AsKMg₃O₃Zn (Amm2, #38) by WC => electron band mass 0.13 m_0
TaC (F-43m) by PET-OMAD-S (machine-learned potential) => enthalpy of formation -0.07 eV per atom [measured: TaC (Fm-3m): formation enthalpy -146.5 kJ/mol (298 K)]
Al₁₂Nb (Im-3, #204), neutral boron interstitial defect (Bᵢ), aluminum-rich, 26 atoms/cell by GGA-PBEsol (remark: doubtful) => energy of formation 0.44 eV
NiWO4 (P2/c), (001) surface, 5.0 Å film by GGA-PBE => electron affinity χ 6.36 eV